Calculated properties

| formula | space group | functional | mean distance from Sb to its 4 nearest neighbours [Å] |
|---|---|---|---|
| In4Ga2P3Sb3 | Cm, no. 8 | DFT-PBEsol | 2.745 |